First-principles data

- tantalum monocarbide (TaC) (space group No. 139), neutral oxygen in an interstitial position, in-plane strain: -1.6% biaxial, plane: (001), cell size: 32 atoms, μ_C at the C-rich limit: rSCAN (remark: doubtful: it includes the strain energy of another functional's geometry) formation energy E$_f$ 2.48 eV
- stannite-type Cu$_2$HgSnSe$_4$, neutral selenium on the tin site, pure-element reservoirs, 32-atom supercell: MACE-MPA-0 (machine-learned potential) formation energy E$_f$ 2.00 eV
- ordered Ga$_{0.5}$Al$_{0.5}$P (space group No. 31), neutral vacant gallium site, pure-element reservoirs, 32-atom supercell: PET-OMat-S (machine-learned potential) formation energy E$_f$ 4.63 eV
- Ru$_3$Ga$_4$ (space group No. 2), neutral vacant gallium site (7-fold site), 35-site supercell, μ_Ga at the Ga-rich limit: GGA-PBEsol formation energy E$_f$ 2.33 eV
- ordered Si$_{0.5}$Ge$_{0.5}$ (space group No. 1), neutral germanium interstitial, 32-site supercell, μ_Si at the Si-rich limit: GGA-PBEsol formation energy E$_f$ 3.28 eV
- MgZn$_2$Te$_3$ (space group No. 8), neutral vacant magnesium site (site 1 of 2), pure-element reservoirs, 36-atom supercell: rev-vdW-DF2 (remark: doubtful: it includes the strain energy of another functional's geometry) formation energy E$_f$ 2.98 eV
- TiTaCN (space group R3m), neutral N vacancy, 28-atom cell, from the pure elements: GGA-PBE formation energy E$_f$ 1.89 eV
- strontium stannate (SrSnO$_3$) (space group No. 74), neutral vacant strontium site, pure-element reservoirs, 30-atom supercell: PBEsol+D3(BJ) (remark: doubtful: it includes the strain energy of another functional's geometry) formation energy E$_f$ 10.45 eV